Calculated properties

r²SCAN predicts that Cs2Rb2K2O (I41/acd) has a magnetization M of 0.0 Bohr magnetons per atom. r²SCAN gives MgP$_{2}$N$_{4}$ (#122) a magnetization M of 0.0 Bohr magnetons per atom. G₀W₀@r2SCAN, with spin-orbit coupling where it matters, at 300 K gives cubic ZrOS an electron DOS effective mass (G0W0) of 3.19 m_e. r²SCAN predicts that Mg3B4H2 (P-3m1) (spin-orbit: if heavy) has an ω$_{log}$ (r2SCAN, with any SOC correction) of 53.3 meV, a clean-limit London penetration depth (r2SCAN, with any spin-orbit correction) of 74 nm, a r2SCAN superconducting coherence length in the clean limit, including any spin-orbit correction of 23 nm, a superconducting gap variation across the Fermi surface (r2SCAN, SOC-corrected where applicable) of 159 % and a λ⟨ω²⟩ (r2SCAN, with any SOC correction) of 2898 meV².